| formula | symmetry | method | result |
|---|---|---|---|
| henmilite (Ca2Cu[B(OH)4]2(OH)4) | P-1 | r2SCAN | elastic constant (C24) -10.5 GPa; elastic constant (C25) -3.5 GPa; elastic constant (C26) 2.1 GPa; elastic constant (C34) 2.5 GPa; elastic constant (C35) 1.7 GPa; elastic constant (C36) 1.4 GPa |
| Pt5Al | Cmmm | r2SCAN | elastic constant (C44) 96.6 GPa; elastic constant (C55) 103 GPa; elastic constant (C66) 98.7 GPa |
| Pr3CCl5 | C2/c | r²SCAN+rVV10 | elastic constant (C46) 0.4 GPa |
| SrGe(PO4)2 | C2/c | r2SCAN | elastic constant (C46) 5.2 GPa |